First-principles data

At the LDA level, a bilayer of H-WSeTe (Te-W-Se from the bottom) on H-WSeTe (Se-W-Te from the bottom) in AbA AbA stacking (sites lettered from the bottom, anions in capitals) (remark: not checked against measurements) shows an energy relative to AbA BcB stacking of 69.28 meV per unit cell and an interlayer spacing between the facing atomic planes of 4.217 Å. At the ωB97X-D3(BJ) level, the gas-phase formation of Mo(HCOO)I3 and HI from MoI4 and HCOOH by protonolysis shows a Mo-O distance (new bond in the first product) of 2.00 Å, a Mo-O Mayer bond order (new bond in the first product) of 1.06, a Hirshfeld charge on the Mo in the first product of 0.48 e, a H-I distance (new bond in the second product) of 1.61 Å and a H-I Mayer bond order (new bond in the second product) of 0.99. According to optB86b-vdW on r2SCAN geometries, Os diffusion by exchange with a vacancy in TiAl3 intermetallic (I4/mmm) (from substitutional Os on the Al sublattice plus an Al vacancy, the most stable pair having Os on an Ti site) (remark: not checked against measurements; activation energies built on it missed their lab check) has a migration barrier (within the (001) plane) of 1.48 eV, a upper bound on the migration barrier (in all three dimensions) of 1.86 eV and a top of the highest hop in which the guest moves (above the lowest guest-vacancy pair) of 1.48 eV. At the r2SCAN level, Al on Ga's site next to Li on Ga's site in wurtzite GaN (P63mc) (charge -2) shows a Bader charge of Ga (mean over 2 atoms 3.5 Å from the defect's centre) of 1.60 e and a Bader charge of Ga (one atom 4.2 Å from the defect's centre) of 1.60 e. According to RPBE, migration of the Au_{Pt}–V_{Pt} pair in fcc Pt (path: the lowest for long-range travel) (remark: a rival form or path lies close; the same calculation in PBEsol missed its lab check) has a migration volume (positive if pressure raises the barrier) of 2.8 Å³, a slope of the migration barrier with tensile biaxial strain in the (111) plane (minimum over orientations) of -52 meV/%, a slope of the migration barrier with tensile biaxial strain in the (111) plane (maximum over orientations) of -8 meV/%, a slope of the migration barrier with tensile strain under uniaxial stress along [100] (minimum over orientations) of -81 meV/% and a slope of the migration barrier with tensile strain under uniaxial stress along [100] (maximum over orientations) of 40 meV/%. According to PBEsol, GeTe (R3m) (polar rhombohedral structure, in compression along [0001], other stresses relaxed) has a true compressive stress (at 0.8% compressive strain) of 0.39 GPa, a true compressive stress (at 2% compressive strain) of 0.99 GPa, a true compressive stress (at 4% compressive strain) of 2.05 GPa and a true compressive stress (at 6% compressive strain) of 2.97 GPa. According to PBEsol ΔSCF on HSE06 geometries, a Ga atom (bonded to 3 N at 1.95 to 2.00 Å; 1.9 Å from the defect's centre; 4.1 Å into the GaN from the interface at the N face (000-1) of GaN) at an N vacancy (charge 0; spin moment 1 μB; 3.6 Å into the GaN from the interface at the N face (000-1) of GaN) in a stack of fully strained Al0.25Ga0.75N on (0001) GaN (remark: atoms' shifts narrowly missed their lab check; one small model of the interface; the alloy is an ordered stand-in; the mean of any spin-split line; includes a move of the unpaired electrons, which photoemission may not show) has a core-level Ga 2p binding-energy shift (relative to the same atom without the defect) of -0.21 eV. According to optB88-vdW//rev-vdW-DF2, MoO2I2* → MoO2I* + I* on Mo(110) already carrying 14.3 × 10¹⁴ Al adatoms/cm² (1.12 nm² surface supercell) (remark: the same calculation in rev-vdW-DF2 missed its lab check on clean surfaces' barriers) has an energy of the transition state relative to the gas-phase reactant of -3.95 eV and an energy of the transition state less that on the clean surface, both relative to the gas of 1.90 eV. According to harmonic transition-state theory on r2SCAN+rVV10//rev-vdW-DF2, the reaction C6H6* → cyclo[CCHCHCHCHCH]* + H* on Si-terminated tetragonal WSi2(112) precovered with 14.5 Si per nm² (1.24 nm² surface supercell) (remark: the same calculation in rev-vdW-DF2 missed its lab check on clean surfaces' barriers; the layer rearranges into a lower form than its reference; an adsorbed state may be short-lived; the search may have missed a lower arrangement of the layer) has a log10 of the forward rate constant in s⁻¹ (200 °C) of 2.3, a log10 of the forward rate constant in s⁻¹ (300 °C) of 4.3 and a log10 of the forward rate constant in s⁻¹ (400 °C) of 5.7. According to r2SCAN with half a core hole, an O atom (neighbours Ga at 1.85 Å (which has 4 O), Zn at 2.04 Å (4 O), In at 2.07 Å (5 O); 1.38 Å from the defect) at an O vacancy (charge +2; the missing O was bonded to 2 In and 1 Ga; nearest metals Ga at 2.0 Å, In at 2.4 Å, In at 2.4 Å, Zn at 3.1 Å and Ga at 3.3 Å) in amorphous mixed oxide of indium, gallium and zinc in the atomic proportions 2:1:2 (broadening = 1 eV, energy calibrated to expt. ZnO peak) (remark: such values missed their lab check; a learned potential made the glass) has an onset of the O K-edge absorption (where the cross-section reaches 0.25 Mb) of 531.50 eV, a centroid of the O K-edge absorption (over 528 to 548 eV) of 538.76 eV, a peak energy of the O K-edge absorption (1st of 4 peaks) of 534.3 eV, a peak energy of the O K-edge absorption (2nd of 4 peaks) of 537.4 eV, a peak energy of the O K-edge absorption (3rd of 4 peaks) of 540.0 eV and a peak energy of the O K-edge absorption (4th of 4 peaks) of 542.4 eV. At the ωB97M-V//ωB97X-D3(BJ) level, the gas-phase dissociation Sb(OH)(OiPr)2⁻ → Sb(OH)(OiPr)⁻ + OiPr (remark: not checked against measurements) shows a dissociation energy at 0 K of 2.54 eV. At the HSE06 ΔSCF on r2SCAN+rVV10 geometries level, a Si atom (in C3H9Si; bonded to 3 C, and to O of the surface) of reacted SiMe3Cl (split into C3H9Si (on O) and Cl (on Y)) on fluorinated bixbyite Y2O3(111) at a bridging F coverage of 3.1 nm⁻² (θ = 0.52 nm⁻²) (remark: not checked against measurements; other products may be lower) shows a core-level Si 2p3/2 binding-energy shift (relative to Si bonded to 3 C and Cl in gaseous SiMe3Cl) of -1.04 eV.